First-principles data

HSE06 gives O₆TeTiTl₂ (R3) a theoretical direct gap E_g^dir of 2.10 eV.
HSE06 gives Zn4Si2O7(OH)2·H2O (Imm2) a theoretical direct gap E_g^dir of 5.46 eV.
HSE06 predicts that rock-salt zinc monoxide (Fm3̄m) has a theoretical direct gap E_g^dir of 3.94 eV. Experiment gives ZnO (P63mc) a band gap of 3.3 eV (298 K).
r2SCAN gives NaH (sodium hydride) (P6₃/mmc) a theoretical direct gap E_g^dir of 4.43 eV.
HSE06+D3 predicts that Cl₈Hg₂Pb (C2/m) has a theoretical direct gap E_g^dir of 2.40 eV, a crystal density of 4.89 g/cm3 and an E_hull (compound itself excluded from the hull) of 92 meV atom⁻¹.
HSE06 gives sulvanite-type copper tantalum telluride a theoretical direct gap E_g^dir of 2.28 eV.
r2SCAN+rVV10 gives BaK₂Te₂ (Pnma) a theoretical direct gap E_g^dir of 2.23 eV.
HSE06 gives Br₃ClK₂Sr (C2) a theoretical direct gap E_g^dir of 5.57 eV.
HSE06 gives CuI (Fm-3m) a theoretical direct gap E_g^dir of 3.13 eV. When CuI (F-43m) is measured, the band gap is 3.1 eV (approximate value).
r2SCAN+rVV10 gives AsO₂Tl (Cc) a theoretical direct gap E_g^dir of 2.50 eV.
HSE06 gives BrOTl (Pmmn) a theoretical direct gap E_g^dir of 1.76 eV.
HSE06 predicts that Y2O3 (R-3c) has a theoretical direct gap E_g^dir of 6.16 eV. Measurements on Y2O3 (Ia-3) find a band gap of 5.6 eV (approximate value).